Computed values

Calculations on the band of the C-H stretch of CH bonded to two C and Co (5 modes per cell) at the reacting site after the step CoCp(CO)2 → Co(C5H5)(CO)* + CO* on adsorbate-free Rh(111) (1.0 nm² cell) with rev-vdW-DF2 (remark: not checked against measurements; the product may have lower forms) yield an infrared intensity (per cell, field normal to the surface) of 0.3 km/mol.
With CCSD(T) with measured sublimation enthalpies, we obtain for the reaction W(CO)6(g) + 3 O2(g) → W(s) + 6 CO2(g) a reaction enthalpy at 298 K of -14.54 eV.
Calculations on an O atom (bonded to 1 In and 2 Zn at 1.84 to 2.13 Å) in amorphous In-Ga-Zn oxide (In:Ga:Zn = 1:1:4) (defect-free, quenched sample 5) with LAK on r²SCAN geometries (remark: such values missed their lab check; a learned potential made the glass) yield a quadrupole coupling C_Q of ¹⁷O of 4.81 MHz.
With ωB97M(2) with measured sublimation enthalpies and rev-vdW-DF2's formation energy of the solid, we obtain for the reaction TiF4(g) + 4 SiH3CH3(g) → TiSi2(s) + 2 SiF2(g) + 4 H2(g) + 4 CH4(g) (remark: the same calculation in ωB97M-V missed its lab check) a reaction enthalpy at 298 K of 0.07 eV.
With RPBE//rev-vdW-DF2, we obtain for the reaction Al(C2H5)3* → Al(C2H5)2* + C2H5* on Al/Cu-terminated η2-CuAl(001) (axes b < c < a) (remark: the saddle has no imaginary mode on a rigid slab; the top lies below the separated reactants or products) an activation barrier from the adsorbed reactant of -0.02 eV and an energy of the transition state relative to the gas-phase reactant of -0.24 eV.
With HISS, we obtain for 2 H added to a regular As-As bond near the interface of Al₂O₃ on the As-terminated (001) face of In₀.₅Ga₀.₅As (1.2 Å into the In0.5Ga0.5As from interface 2, the lower As-terminated (001) face of In0.5Ga0.5As against Al2O3) (remark: one site in one model; one charge is only metastable; the passivant doesn't stay bonded at the defect; includes a wider rearrangement of the stack; its depth differs with its charge; the same calculation in HSE06 missed its lab check) a transition level above valence band of In0.5Ga0.5As (+2/+1) of -0.43 eV and a transition level above valence band of In0.5Ga0.5As (+2/0) of -0.41 eV.
Calculations on a B atom (in BH2; bonded to 2 H, and to 4 Ta of the surface) of the adsorbed product of the step BH3 → BH2* + H* on adsorbate-free Ta(110) (coverage 0.81 per nm²) with r²SCAN ΔSCF on r²SCAN+rVV10 geometries (remark: not checked against measurements; the product may have lower forms) yield a core-level B 1s binding-energy shift (relative to B bonded to 3 H in gaseous BH3, after adding the adsorbate-free surface's work function) of -5.33 eV, an initial-state part of the B 1s shift (relative to B bonded to 3 H in gaseous BH3, after adding the adsorbate-free surface's work function) of -0.01 eV and a final-state (screening) part of the B 1s shift (relative to B bonded to 3 H in gaseous BH3, after adding the adsorbate-free surface's work function) of -5.32 eV.
With LAK on r²SCAN geometries, we obtain for crystalline GaAlAs₂ (P-4m2) with 6.8×10²⁰ cm⁻³ of Mg impurities at 6.25% Al-site occupancy (ordered alloy, periodic array of neutral dopants, at the undoped r2SCAN lattice, no spin-orbit coupling) (remark: not checked against measurements) a Fermi level below the valence band edge (undoped host with as many holes in rigid bands) of 0.185 eV and a density of states at the Fermi level (undoped host with as many holes in rigid bands) of 5.9e+21 per eV per cm³.
With rev-vdW-DF2//r²SCAN+rVV10, we obtain for the reaction Al(CH3COO)2* + F* + CH3COOH(g) → Al(CH3COO)3* + HF(g) at a top Al atom (originally bonded to 3 O and 3 F) on fluorinated α-Al2O3(0001), with 15.3 F per nm² (1.37 nm² cell) (remark: not checked against measurements) a reaction energy of the ligand's uptake of -0.06 eV.
With DFT-r2SCAN, we obtain for interstitial Cl in amorphous In-Ga-Zn-O with an In:Ga:Zn atomic ratio of 2:1:1 (charge -1, as a chloride ion, with Cl bonded to Zn at 2.42 Å, In at 2.55 Å, Zn at 2.69 Å) (remark: a learned potential made the glass) a highest harmonic wavenumber of the defect's atoms, with the host held of 258 cm-1 and a Bader charge of that Cl of -0.66 e.
Calculations on Au_Al in rhombohedral aluminum fluoride with DFT-r2SCAN (remark: this charge state isn't settled) yield a distance from the Au atom to its nearest neighbour, F (charge +2) of 1.92 Å, a displacement of the Au atom from the lattice site (charge +2) of 0.01 Å, a distance from the Au atom to its nearest neighbour, F (charge 0) of 2.06 Å, a displacement of the Au atom from the lattice site (charge 0) of 0.01 Å, a distance from the Au atom to its nearest neighbour, F (charge -1) of 2.11 Å and a displacement of the Au atom from the lattice site (charge -1) of 0.01 Å.
Calculations on an O atom (bonded to 3 In and 1 Ga at 1.90 to 2.30 Å) in non-crystalline In-Ga oxide of metal composition In:Ga = 2:1 (defect-free, quenched sample 5) with r²SCAN with semicore states (remark: such values missed their lab check; a learned potential made the glass) yield a quadrupole coupling C_Q of ¹⁷O of 3.25 MHz.
With HISS, we obtain for interstitial O in amorphous In-Ga-Zn-O with an In:Ga:Zn atomic ratio of 2:1:3 (at a site where it rests at charge 0 as a peroxide ion, with O bonded to Zn at 1.98 Å, Zn at 2.06 Å, Zn at 2.07 Å, and O bonded to Zn at 1.92 Å, In at 2.20 Å) (remark: a learned potential made the glass; not checked against measurements, and a related check on crystals missed; a single hole may be bound too weakly; one site in one model) a transition level below conduction band (0/-1) of 0.69 eV, a transition level below conduction band (-1/-2) of 1.62 eV, a transition level above valence band (0/-1) of 2.46 eV and a transition level above valence band (-1/-2) of 1.52 eV.
With RPBE//rev-vdW-DF2, we obtain for the reaction Al(N(CH3)2)2* → Al(N(CH3)2)* + N(CH3)2* on Al/Cu-terminated θ-CuAl2(101) (remark: this method puts whole depositions too far uphill) a reaction energy (each species adsorbed separately) of -0.19 eV.
Calculations on Pᵢ in alpha-gallium nitride (neutral, 1 unpaired electron, averaged over directions) with r²SCAN + T-matrix and Boltzmann transport (remark: this method missed its lab check; leaves out scattering by the defect's spin or reorientation) yield a lattice thermal conductivity at 300 K (1e17 defects/cm³) of 240 W/(m K), a lattice thermal conductivity at 300 K (1e18 defects/cm³) of 234 W/(m K), a lattice thermal conductivity at 300 K (1e19 defects/cm³) of 195 W/(m K), a lattice thermal conductivity at 300 K (1e20 defects/cm³) of 98.9 W/(m K) and a lattice thermal conductivity at 300 K (1e21 defects/cm³) of 33.8 W/(m K).
With RPBE//rev-vdW-DF2, we obtain for the reaction Ru(CH3)Cp(CO)2* + O* → Ru(CH2)Cp(CO)2* + OH* on Ru(0001) precovered with 10.1 O per nm² (1.59 nm² cell) (remark: the barrier may be too high, as the path starts above the reactants' lowest state; the clean surface's cell may differ in width; it binds differently on the clean surface) an energy of the transition state less that on the clean surface, both relative to the gas of 1.84 eV.
Calculations on SiH₃N(CH₃)₂(ads) on NiSi₂(111) (Si-term., 3.5 N(CH₃)₂/nm² preadsorbed) (1.15 nm² cell) with r²SCAN+rVV10//rev-vdW-DF2 (remark: the same calculation in rev-vdW-DF2 missed its lab check on clean surfaces) yield an adsorption energy (negative if bound) of -0.49 eV.
With r²SCAN+rVV10, we obtain for the reaction Ga* + 3 F* + 3 Htfac(g) → Ga vacancy + Ga(tfac)3(g) + 3 HF(g) (tfac = trifluoroacetylacetonate) at a top Ga atom (originally bonded to 3 F and 2 O) on fluorinated β-Ga2O3(010), with 11.6 F per nm² (1.37 nm² cell) (remark: this method missed its lab check on which materials etch; the surface is metastable, as it has a lower form) an overall reaction energy per atom removed of 3.55 eV.
Calculations on Pd at the Σ13 symmetric tilt grain boundary of fcc Cu with boundary plane (431) and tilt axis [1̄11] (substituting for Cu 2.4 Å from the boundary plane, one solute atom per 0.98 nm²) with DFT-r2SCAN (remark: this method missed its lab check) yield a segregation energy from a substitutional site in bulk Cu (negative if bound) of -0.07 eV.
With r²SCAN+rVV10, we obtain for the removal of one surface atom as IrF4(g) on (2×2)-O/Ir(111) (¼ ML, fcc hollow) after adsorption of 7.9 F per nm² (1.02 nm² cell) (remark: not checked against measurements; a rebuilt layer, which a real surface needn't reach; an upper bound) a removal energy (at the easiest site found, with any ligands taken from the surface) of 5.06 eV.
With HSE06 ΔSCF on r²SCAN geometries, we obtain for a Ga atom (with a share of the trapped electrons; neighbours O at 1.81, 1.86 and 1.88 Å; nearest metal Zn at 2.60 Å; 1.24 Å from the defect) at an O vacancy (charge 0; the missing O was bonded to 2 Ga and 1 Zn; nearest metals Ga at 1.2 Å, Ga at 1.6 Å, Zn at 2.1 Å, Zn at 2.8 Å and Ga at 3.2 Å) in non-crystalline Ga-Zn oxide of metal composition Ga:Zn = 1:1 (remark: not checked against measurements; a learned potential made the glass) a core-level Ga 2p binding-energy shift (relative to its element's mean in the defect-free film) of -0.35 eV.
Calculations on gaseous As(SMe)3 (name: tris(methanethiolato)arsine) with ωB97X-D3(BJ) yield a Hirshfeld charge on the As atom of 0.17 e, a least positive Hirshfeld charge on one methanethiolato ligand of -0.09 e and a most positive Hirshfeld charge on one methanethiolato ligand of -0.04 e.
Calculations on a vacuum-separated HfO₂ (112) slab containing 8 cation planes and constructed from the tetragonal structure (space group P42/nmc) (indexed on a 3.6 × 3.6 × 5.2 Å cell, with 1 × (O replaced by NH) on each face per 36 Å² cell) with HSE06 on r²SCAN+rVV10 geometries (remark: not checked against measurements; it may have no barrier to the lower form; sensitive to the arrangement of H; only metastable; the k-mesh can miss a band edge) yield an electron affinity (from the bulk band edge, mean of both faces) of 0.92 eV.
With DFT-r2SCAN, we obtain for an In atom (neighbours O at 2.06, 2.08 and 2.14 Å; H at 1.82 Å; nearest metal In at 3.33 Å; 1.82 Å from the defect) at an O vacancy holding two H (charge 0; as two H on metals; the missing O was bonded to 3 In; nearest metals In at 2.2 Å, In at 2.3 Å, In at 2.4 Å, In at 3.2 Å and In at 3.2 Å) in amorphous-phase In₂O₃ (remark: such values missed their lab check, which had only other elements; a learned potential made the glass; the sign means little, as η is near 1) a quadrupole coupling C_Q of ¹¹⁵In of -268 MHz and a field-gradient asymmetry η of 0.93.